{"formula": "LaInSn2Cl8", "sg": "P-1, No. 2", "xc": "r2SCAN+rVV10", "minimum Sn–Cl interatomic distance [angstrom]": 2.53, "minimum La–Cl interatomic distance [angstrom]": 2.78, "minimum In–Cl interatomic distance [angstrom]": 3.09}
{"formula": "Sc2IrCuAl4", "sg": "Amm2, No. 38", "xc": "r²SCAN", "minimum Cu–Al interatomic distance [angstrom]": 2.48, "minimum Ir–Al interatomic distance [angstrom]": 2.51, "minimum Sc–Cu interatomic distance [angstrom]": 2.71, "minimum Sc–Ir interatomic distance [angstrom]": 2.73}
{"formula": "KHg2InBr8", "sg": "P-1, No. 2", "xc": "r2SCAN+rVV10", "minimum Hg–Br interatomic distance [angstrom]": 2.54, "minimum In–Br interatomic distance [angstrom]": 2.60, "minimum K–Br interatomic distance [angstrom]": 3.20}
{"formula": "CsRhTiS3", "sg": "P21/m, No. 11", "xc": "r²SCAN", "minimum Rh–S interatomic distance [angstrom]": 2.28, "minimum Ti–S interatomic distance [angstrom]": 2.40, "minimum Cs–S interatomic distance [angstrom]": 3.40}